Within r²SCAN+rVV10, the band of the Ge-H stretch of GeH3 bonded to Si (one mode per cell) at the reacting site after the step GeH4(g) → GeH3* + H* (at the two atoms of one dimer (bare Si and bare Si)) on clean Si0.75Ge0.25(001)-2×1 (lateral cell size 2.4 nm²) (remark: not checked against measurements; the product may have lower forms) is found to have an integrated IR absorption intensity per cell, polarised along the surface normal of 34 km/mol.
Within PBEsol ΔSCF on r²SCAN geometries, an O atom (bonded to 2 Si at 1.62 to 1.65 Å with an angle of 141°; 1.9 Å from the defect's centre; 3.3 Å into the amorphous SiO2 from the electrode's outer plane) at an O vacancy (1.7 Å into the amorphous SiO2 from the electrode's outer plane) in a stack of amorphous SiO2 capacitor with W(110) electrodes and 1.8 excess O atoms per nm² (remark: atoms' shifts narrowly missed their lab check; one small model of the interface; the stack has a lower, rebuilt form; the shift's zero is unsure by a few tenths of an eV) is found to have a shift in the oxygen 1s core-electron binding energy from its mean between 3 and 5.5 Å from the metal in defect-free amorphous SiO2 of -0.65 eV, an initial-state O 1s binding-energy shift with respect to the mean peak position 3–5.5 Å from the metal in amorphous SiO2 without the defect of -0.19 eV and a final-state relaxation contribution to the O 1s BE shift relative to the average for atoms 3 to 5.5 Å from the metal in pristine amorphous SiO2 of -0.46 eV.
the Ni(CH2CHCH2)* + H* → Ni* + CH3CHCH2* step on the Al-terminated (10-11) facet of Ni2Al3 was studied in rev-vdW-DF2 (remark: the surface itself rearranges; the saddle is only one stage's, and another may be higher; DFT didn't follow the whole path), where its Ni–C distance in the transition state, breaking bond equals 3.21 Å, its dTS(C-H), forming bond equals 1.10 Å, its modulus of the imaginary harmonic frequency of the transition structure on a rigid slab equals 19 cm^-1 and its ZPE difference between transition state and initial state equals 0.10 eV.
Within LAK on r²SCAN geometries, an O atom (bonded to 3 In and 1 Ga; 3.29 Å from the defect) at an O vacancy with one H 2.2 Å away (charge -1; as H on metal; the missing O was bonded to 4 In; the metals nearest to the vacant site are In at 1.8 Å, In at 2.0 Å, In at 2.4 Å, In at 2.6 Å and In at 3.7 Å) in amorphous In-Ga-Zn oxide (In:Ga:Zn = 3:1:1) (remark: such values missed their lab check; a learned potential made the glass; it may ionize in a larger cell; metals trap two of the electrons, and in HSE06 such forms are almost never as stable as charge +1; the sign means little, as η is near 1) is found to have a ¹⁷O quadrupolar coupling constant C_Q of 2.18 MHz.
An O atom (bonded to 1 In and 2 Ga; 2.71 Å from the defect) at an O vacancy with one H 2.7 Å away (charge -1; as H on metal; the missing O was bonded to 1 In, 1 Ga and 1 Zn; the metals nearest to the vacant site are Zn at 1.8 Å, In at 1.8 Å, In at 2.8 Å, In at 2.9 Å and Ga at 3.1 Å) in amorphous indium gallium zinc oxide with an atomic ratio of In:Ga:Zn = 4:2:3 was studied in r2SCAN (remark: not checked against measurements; a learned potential made the glass; metals trap two of the electrons, and in HSE06 such forms are almost never as stable as charge +1; without the cell's charged background, about 0.2 eV higher per unit of positive charge; with the core hole its sign may differ), where its initial-state O 1s binding energy relative to the average for oxygen in the defect-free film equals -0.23 eV and its initial-state contribution to the O 1s binding energy shift, referenced to the same atom with no defect present equals -0.33 eV.
An O atom (neighbours In at 2.09 Å (which has 5 O), In at 2.17 Å (6 O), In at 2.28 Å (6 O), In at 2.42 Å (6 O)) in amorphous indium gallium zinc oxide with an atomic ratio of In:Ga:Zn = 3:2:1 (defect-free quenched configuration #1, spectral broadening 1 eV, measured ZnO peak used as the energy calibration standard) was studied in r²SCAN with half a core hole (remark: not checked against measurements; a learned potential made the glass), where its cross section at the 1st of 3 maxima in the O K-edge NEXAFS spectrum equals 1.25 Mb, its O K-edge absorption cross section at the 2nd of 3 peaks equals 1.12 Mb and its absolute height of the 3rd of 3 oxygen K-edge absorption peaks equals 0.40 Mb.
Within optB86b-vdW, a bilayer of SnSSe (S-Sn-Se from the bottom) on HfSe2 sliding from AbC AbC to AbC BcA stacking (sites lettered from the bottom, anions in capitals, strained to a common lattice) (remark: not checked against measurements) is found to have a lattice parameter of 3.739 Å, a change in the electrostatic potential step (top vacuum minus bottom vacuum) of -2.5 mV and a switchable 2D polarisation (half the magnitude of the change in vertical dipole per unit area) of 0.011 pC/m.
Within LC-ωPBE-D3(BJ)/SMD//B3LYP-D4, aqueous-phase Si–N bond breaking by HF in silicon nitride modeled by the SiF3-NHSiH3 cluster (no extra explicit waters, [etchant] = 1 mol/L, by an associative mechanism) (remark: this method missed its lab check; ωB97M-V's Si-N barriers are far below those from measured etch rates) is found to have a Gibbs free energy of activation ΔG‡ at 25 °C for the greatest climb from the reactants or any previously reached minimum of 80.5 kJ mol⁻¹ and a log10 of the reaction rate per bond in 1/s from the Eyring equation at 25 °C with 1 M etchant of -1.3.
An O atom (neighbours Ga at 1.84 Å (which has 4 O), Ga at 1.91 Å (4 O), Ga at 2.01 Å (3 O); 2.95 Å from the defect) at an O vacancy (charge 0; the missing O was bonded to 3 Ga; nearest metals Ga at 1.4 Å, Ga at 1.5 Å, Ga at 2.3 Å, Ga at 3.3 Å and Ga at 3.3 Å) in Ga2O3 with an amorphous structure was studied in LAK ΔSCF on r²SCAN geometries (remark: not checked against measurements; a learned potential made the glass), where its O 1s core-level binding energy shift relative to the O average in the defect-free film equals 0.44 eV.
Within PBEsol on HSE06 geometries, Ca on Al's site next to Sc on Al's site in wurtzite AlN in P63mc (charge +1, spin 1, about Cs symmetry, nucleus: Ca with 5 N at 2.18 to 2.75 Å, part of the defect, 2.22 Å from the atom with the most spin) (remark: the isotropic part lacks core polarization) is found to have an isotropic ⁴³Ca hyperfine coupling a of 1.60 MHz and an anisotropic ⁴³Ca hyperfine constant b (A∥ = a + 2b) of -3.07 MHz.
The (Au_Si–Ga_Si) defect complex in diamond cubic Si (charge 0, spin 1, about C3v symmetry, nucleus: Si with 4 Si at 2.35 to 2.36 Å, 5.94 Å from the atom with the most spin, mean of 6 alike) was studied in PBEsol on HSE06 geometries (remark: the ground state is unsure), where its site spin magnetisation (Voronoi-cell integration) equals 0.031 electrons.
Within DD-r²SCAN, Br_O in bixbyite In2O3 in Ia-3 (overall spin moment 1 μB when the defect charge is +2, 0 μB when it is +1) (remark: the host also self-traps holes; such values missed their lab check) is found to have a vertical photoionization energy for hole emission from charge state +2 of 2.21 eV.
Triangle-shaped islands containing 10 Co adatoms each on a (0001) terrace of Co in P6_3/mmc (non-reconstructed, each a single atomic layer continuing the substrate stacking, 6×6 surface unit cell, one A-step terminated (square microfacets), one B-step terminated (triangular microfacets)) was studied in PBEsol (remark: not checked against measurements; includes the corners and the periodic images), where its energy difference between A-step and B-step islands (EA − E_B) equals 508 meV and its [E(A-step island) − E(B-step island)]/(perimeter in atomic spacings) equals 37.8 meV.
An O atom (bonded to 1 In and 3 Zn at 1.93 to 2.12 Å) in amorphous In-Zn oxide (In:Zn = 1:3) (defect-free, quenched sample 6) was studied in r2SCAN (remark: such values missed their lab check; a learned potential made the glass), where its ¹⁷O quadrupolar coupling constant C_Q equals 2.16 MHz and its quadrupole asymmetry parameter η equals 0.47.
interstitial C near the interface of amorphous Al2O3 on amorphous InGa3Zn2O8 (0.8 Å into the amorphous InGa3Zn2O8 from interface 2, bonded to 1 Ga + 2 O at charge +2, bonded to 1 Ga + 1 In + 1 O at charge 0) was studied in HSE06 (remark: one site in one model; one charge is only metastable; includes a wider rearrangement of the stack; this method missed its lab check; includes rebonding), where its vertical transition level relative to the a-InGa3Zn2O8 valence band maximum, q = +1 → +2 equals 1.29 eV, its E(q = +2, geometry of q = +1) − E(q = +2, relaxed geometry) equals 2.82 eV and its offset ΔQ of the potential energy minima in the configuration coordinate diagram, +2/+1 equals 18.2 amu^½ Å.
An In atom (bonded to 5 O at 2.09 to 2.18 Å) in amorphous In-Zn mixed oxide with a molar In-to-Zn ratio of 2:1 (defect-free quenched configuration #3) was studied in HSE06 on r²SCAN geometries (remark: such values missed their lab check, which had only other elements; a learned potential made the glass), where its ¹¹⁵In NMR quadrupolar coupling parameter C_Q equals -153 MHz.
Bi_Sb in orthorhombic Sb2S3 (4c site, 6-fold coordinated by sulfur, average site–S distance 2.84 Å) was studied in r²SCAN+rVV10 with HSE06 band edges (remark: spin-orbit coupling matters here, and is left out; a lower state may be missing; a charge may not be stable; the carriers may be the host's own), where its (−2/0) transition level above the valence band equals 1.64 eV and its (−2/0) transition level below the conduction band equals 0.19 eV.
A Hf atom (bonded to 6 C and 2 Cl, and to 2 O of the surface) of intact adsorbed HfCp2Cl2 on ZrO2(-111) (monoclinic, hydroxylated, bridging OH at 4.5 nm⁻²) (θ = 0.75 nm⁻²) was studied in r²SCAN+rVV10 (remark: partly dissociated, with a bond stretched by over 18%; at best metastable, as a reacted form is lower; a bond of the surface opens), where its smallest bond length d(Hf–C) equals 2.42 Å, its maximum Hf–C bond length equals 2.54 Å, its smallest bond length d(Hf–Cl) equals 2.49 Å, its maximum Hf–Cl bond length equals 2.62 Å, its shortest Hf(adsorbate)–O(surface) bond length equals 2.14 Å and its maximum bond length r_max(Hf–O_surf) equals 2.23 Å.
Within PBE0-D3(BJ)//ωB97X-D3(BJ), gaseous Cu(nacnac)(CNMe) (name: (N,N'-dimethyl-2,4-pentanediiminato)(methyl isocyanide)copper) (remark: not checked against measurements; the ion is at best metastable; a dipole-bound anion wouldn't show in this basis) is found to have an EA_ad of -0.08 eV.
HfO2:Be (3.12 cat%) in the monoclinic P21/c phase with compensating V_O on 1.56% of sites (in-plane cell vectors of the polar phase's (111) plane scaled by 0% biaxial strain, own orientation of lowest energy, one special quasi-random Hf31BeO63 cell) was studied in r2SCAN (remark: not checked against measurements; the monoclinic phase is strongly distorted), where its relative energy with respect to the ferroelectric Pca2_1 film equals 12.1 meV per formula unit.
Within r²SCAN-D4/SMD//B3LYP-D4, In–O bond cleavage in InCl2(H2O)-OIn(OH)2(H2O) (a cluster model of In2O3) by F⁻ in aqueous solution (explicit solvation by 3 extra H2O, etchant conc. 1 M, alternate mechanism to the lowest found, via initial addition of the new ligand to the metal) (remark: this method missed its lab check; the metal has fewer neighbors than in many solids, so may react far more easily than its film; the metal may hold too few waters; ωB97M-V's barriers on metals are below measured ones; forms with a further bridge, which can be much lower, were left out) is found to have a Gibbs free energy of activation ΔG‡ at 25 °C for the greatest climb from the reactants or any previously reached minimum of 47.6 kJ mol⁻¹.
The ligand transfer F* + B(CH3)3 → CH3* + BF(CH3)2, which hands CH3 to a top Al atom (originally bonded to 2 O and 2 F) on fluorinated α-Al2O3(0001), with 10.2 F per nm² (1.37 nm² cell) was studied in rev-vdW-DF2//r²SCAN+rVV10 (remark: not checked against measurements; the starting site has a lower form), where its adsorption energy of the reactant in the initial state, negative when bound equals -0.24 eV, its ΔEr from isolated reactants to desorbed products equals 0.04 eV, its ΔE_rxn (separated reactants → adsorbed products, before desorption) equals -0.10 eV and its E_des of the gaseous product equals 0.14 eV.
A Si atom (in Cl5Si2; bonded to 3 Cl and Si, and to O of the surface) of the adsorbed product of the step O-H* + Si2Cl6 → O-Si(SiCl3)Cl2* + HCl (SiCl3 = trichlorosilyl) on hydroxylated (0001) slab of hexagonal La2O3 (OH coverage: 10.0 nm⁻²) (θ = 0.83 nm⁻²) was studied in r²SCAN+rVV10 (remark: one of several forms of this termination; the surface is metastable, as it has a lower form; the product may have lower forms), where its smallest bond length d(Si–Cl) equals 2.14 Å, its maximum Si–Cl bond length equals 2.17 Å, its bonded Si–Si distance equals 2.35 Å, its interatomic distance of the Si-O bond (adsorbate to substrate) equals 1.78 Å and its vertical position with respect to the top non-H surface atom prior to adsorption equals 1.9 Å.
Within PBEsol, polar orthorhombic (Pca21) Hf0.5Zr0.5O2 with La on 6.25% of the cation sites and H on 3.12% of the anion sites (stress-free, one quasi-random Hf15Zr15La2O62H2 cell, uniform polarization reversal through the tetragonal structure) (remark: not checked against measurements) is found to have a ferroelectric switching energy barrier of 60.3 meV per formula unit, an energy of the polarization-reversed state with respect to the starting state, for a fixed dopant arrangement of 36.0 meV per formula unit and a Ps along c (ΔP/2) of 48.5 μC/cm².
a near-interface Si dangling bond with three Si back-bonds at Al2O3/Si(001) (0.9 Å into the Si from interface 1, the upper (001) face of Si against Al2O3, total charge 0, reaction: Si-H → bare Si + H on a nearby anion) was studied in HSE06 (remark: one path at one site in one model; the atom ends bonded to another, not bare; this method missed its lab check), where its reverse barrier equals 0.70 eV and its reaction energy equals -0.02 eV.
Within HSE06, the (Lu_Hf–Nb_Hf) defect complex in baddeleyite-type HfO2 (charge -1, spin 1/2, about C1 symmetry, nucleus: O with 3 Hf at 2.11 to 2.27 Å and 1 Nb at 2.21 Å, 2.21 Å from the atom with the most spin) is found to have a smallest-magnitude principal value of the ¹⁷O hyperfine tensor of 3.07 MHz, an intermediate-magnitude principal value of the ¹⁷O hyperfine tensor of 4.67 MHz, a ¹⁷O A-tensor eigenvalue of largest magnitude of -5.95 MHz and a core contribution to the ¹⁷O Fermi contact term of 1.21 MHz.
Within r²SCAN+rVV10 on rescaled rev-vdW-DF2 geometries, outward diffusion of O at the Ru(10-10) surface (the most weakly bound atom of an adsorbed layer of 4.3 O atoms/nm² (3 per cell), with the others left on the surface, from its most stable site 2.15 to 4.3 Å deep to that up to 2.15 Å deep) (remark: not checked against measurements; not the effective barrier, as the route passes a lower minimum that would trap the atom) is found to have an energy of the saddle point relative to the starting site, without zero-point energy of 1.56 eV.
Within B2GP-PLYP-D3(BJ)//ωB97X-D3(BJ), the gas-phase dissociation V(NtBu)F3 → VF3 + NtBu (remark: not checked against measurements) is found to have a bond strength (BDE, 0 K) of 4.74 eV.
the ligand redistribution SnH3Cl(g) + AlH3(g) → SnH4(g) + AlH2Cl(g) was studied in ωB97M-V//ωB97X-D3(BJ), where its κ_Eckart (highest TS, 100 °C) equals 1, its κ_Eckart (highest TS, 200 °C) equals 1, its κ_Eckart (highest TS, 300 °C) equals 1 and its κ_Eckart (highest TS, 400 °C) equals 1.
Be-doped GaSb (F-43m, 6.25% of Ga sites substituted, 1.1×10²¹ cm⁻³) (ordered doping with neutral centers, lattice parameters constrained to undoped r2SCAN+rVV10 values, excluding spin-orbit coupling) was studied in LAK on r²SCAN geometries (remark: not checked against measurements), where its hole–dopant scattering potential (rms matrix element × cell volume) for states 0.73 Å⁻¹ apart and 0.32 eV from the band edge equals 17 eV Å³.
Within RPBE-D3//r²SCAN+rVV10, WF6 adsorbate on GaN(0001) with H atop three out of four surface Ga atoms (adsorbed without dissociation, 0.95/nm²) (remark: not checked against measurements; the slab has an unscreened polarization field; a bond of the surface opens) is found to have a binding energy to the surface (negative if bound) of -0.42 eV.
Ag diffusion along the Σ3 (111)[1-10] symmetric tilt grain boundary in fcc Cu was studied in PBEsol (remark: the same calculation in r2SCAN missed its lab check), where its energy of the segregated solute minus that at its most stable site in bulk Cu equals 0.00 eV.